CdGa2O4 (space group P-42m), -1.2% biaxial strain in the (001) plane; r2SCAN+D4; strain energy per atom 1.974 meV/atom; average in-plane stress (σxx + σyy)/2 (tensile > 0) -1.925 GPa
Pd4Ti (space group I4/m), on the lattice of TiCu4; mBEEF; density of electronic states g(E) within roughly 0.2 eV on either side of the Fermi level 0.856 states/eV per atom
CdVPd2 (space group P4/mmm); hybrid DFT (HSE06); wavenumber of the lowest-lying optical phonon at the Brillouin zone centre (negative if imaginary) 95.23 1/cm
Mg4KSb3 (space group P4/mmm), at 2 GPa; DFT (r2SCAN); wavenumber of the lowest-lying optical phonon at the Brillouin zone centre (negative if imaginary) 59.89 1/cm
Cu2BaBP (space group I4mm); hybrid DFT (HSE06); calculated band gap 0.00 eV
AlIr2Si (space group Fm-3m); DFT (r2SCAN); density 13.72 g/cm^3; mean nearest-neighbour distance 2.585 Å; lattice parameter a 5.970 Å; mean distance d_avg of the 8 nearest atoms from the Ir site 2.585 Å
AgAsF4 (space group P4/mmm); DFT (r2SCAN) (remark: without LO-TO splitting); highest-frequency Γ mode without LO–TO splitting 408 1/cm
Zn2SeTe (space group R3m), +3% biaxial strain in the (0001) plane; Stillinger-Weber (force field); strain energy per atom 18.68 meV/atom; average in-plane stress (σxx + σyy)/2 (tensile > 0) 3.583 GPa
Al4ZnAs4S (space group R3m); DFT (LDA); calculated band gap 1.31 eV
Sn2Ni3Ag2 (space group R-3m); DFT (r2SCAN); atomic volume 15.7 Å3/atom
Cd2GeSiAs4 (space group I-4), at 3 GPa; DD-r2SCANH; calculated minimum direct band gap 1.235 eV
Mn3Mg2O8 (space group P63mc); DFT (PBEsol) (remark: doubtful: the cells may differ in a second way, such as a distortion that only some of them made, so their differences needn't come from the stated change); atomic volume 10.1 Å3/atom
ZnCaOTe (space group P63mc); SevenNet-0+D3(BJ) (machine-learned potential); bulk modulus K 58 GPa
NiAs-type BaO (space group P63/mmc), +2% biaxial strain in the (10-10) plane; AM05; wavenumber of the lowest-lying optical phonon at the Brillouin zone centre (negative if imaginary) 77.37 1/cm
RuIr3 (space group Imm2); vdW-DF-C09; atomic volume 14.0 Å3/atom
Cu2ZrP2 (space group P-3m1), +4.5% uniaxial strain along [0001]; hybrid DFT (HSE06); density of electronic states g(E) within roughly 0.2 eV on either side of the Fermi level 0.106 states/eV per atom; strain energy per atom 17.93 meV/atom; uniaxial normal stress (compression negative) 7.972 GPa
L12 Ni3Ge, -4.5% biaxial strain in the (111) plane; MS-PBEl; atomic volume 10.4 Å3/atom
Cd3Mg3Se5Te (space group P3m1); DFT (r2SCAN); hole eff. mass (directional harmonic avg.) 0.517 m_e
GaInSSe (space group P63mc), +2.25% shear strain between [1-100] and [0001]; r2SCAN+D3(BJ); strain energy per atom 0.344 meV/atom; shear stress 0.191 GPa
ScNaS2 (space group P-3m1); DFT (PBEsol); wavenumber of the lowest-lying optical phonon at the Brillouin zone centre (negative if imaginary) 119.7 1/cm; average ε∞ 6.266; isotropically averaged refractive index n(λ → ∞) 2.503; signed birefringence (nε − nω) -0.483
Sn2Li2CaSr (space group P-3m1); hybrid DFT (HSE06); wavenumber of the lowest-lying optical phonon at the Brillouin zone centre (negative if imaginary) 66.48 1/cm
MgPd3Pt2 (space group P-3m1); DFT (PBEsol) (remark: without LO-TO splitting); highest-frequency Γ mode without LO–TO splitting 276 1/cm
MoW3C4 (space group P-6m2); DFT (PBEsol) (remark: without LO-TO splitting); highest-frequency Γ mode without LO–TO splitting 752 1/cm
MgIn2Se4 (space group I422); DFT (PBEsol); E_form -0.52 eV/atom